Compound, Case, Functional, Remark, "Energy change of the surface reaction, each species adsorbed on its own [eV]"
surface reaction Ir(CH2CHCH2)3_ads → Ir(CH2CHCH2)2(CH2CHCH)_ads + H_ads on single-crystal Ir(211), -, RPBE//rev-vdW-DF2, this method puts whole depositions too far uphill, -0.63
SiH4(ads) → SiH3(ads) + H(ads) on Mo(110) at an O precoverage of 8.0 nm⁻², supercell area of 1.12 nm², RPBE//rev-vdW-DF2, "not checked against measurements; the layer rearranges into a higher form than its reference, and a lower one may exist; an adsorbed state may be short-lived; it may split as it lands", 0.24